reaction Co(Cp)* → Co(cyclo[CCHCHCHCH])* + H* on Co/Si-terminated CoSi(100) precovered with 13.7 Si per nm², surface cell area 1.17 nm² | harmonic transition-state theory on r²SCAN+rVV10//rev-vdW-DF2 (remark: the same calculation in rev-vdW-DF2 missed its lab check on clean surfaces' barriers; the surface itself rearranges; the layer rearranges into a higher form than its reference, and a lower one may exist; the slab's lower magnetic state isn't used) | log₁₀ of the forward rate constant k_f (s⁻¹) at 200 °C: -5.3 | log₁₀ of the forward rate constant k_f (s⁻¹) at 300 °C: -2.2 | log₁₀ of the forward rate constant k_f (s⁻¹) at 400 °C: -0.1
the reaction Al(C2H5)(acac)* → Al(acac)* + C2H5* on Al/Co-terminated CoAl(110), acac: acetylacetonate | harmonic transition-state theory on rev-vdW-DF2 (remark: this method missed its lab check on barriers; the program warned about an electronic state) | log₁₀ of the forward rate constant k_f (s⁻¹) at 200 °C: 6.3 | log₁₀ of the forward rate constant k_f (s⁻¹) at 300 °C: 7.8 | log₁₀ of the forward rate constant k_f (s⁻¹) at 400 °C: 8.9
reaction Rh(EtCp)(chd)* + H* → Rh(chd)* + EtCpH* on Rh(111), EtCpH: 1-ethylcyclopentadiene, chd: 1,3-cyclohexadiene | harmonic transition-state theory on r²SCAN+rVV10//rev-vdW-DF2 (remark: the same calculation in rev-vdW-DF2 missed its lab check on barriers; the path may rise further; only an estimate, as no saddle converged; the slab's lower magnetic state isn't used) | log10(k_f/s⁻¹) at 200 °C, per site at unit coverages: 5.6 | log10(k_f/s⁻¹) at 300 °C, per site at unit coverages: 6.8 | log10(k_f/s⁻¹) at 400 °C, per site at unit coverages: 7.7 | 300 °C reverse rate constant per site at unit coverages, log10(k/s⁻¹): -5.2
CH2N* decomposition to CH2* + N* on the mixed N–Ti termination of TiN(100) | harmonic transition-state theory on RPBE//rev-vdW-DF2 (remark: a much lower path may exist) | log₁₀ of the forward rate constant k_f (s⁻¹) at 200 °C: -19.2 | log₁₀ of the forward rate constant k_f (s⁻¹) at 300 °C: -13.7 | log₁₀ of the forward rate constant k_f (s⁻¹) at 400 °C: -9.9 | 300 °C reverse rate constant per site at unit coverages, log10(k/s⁻¹): 8.0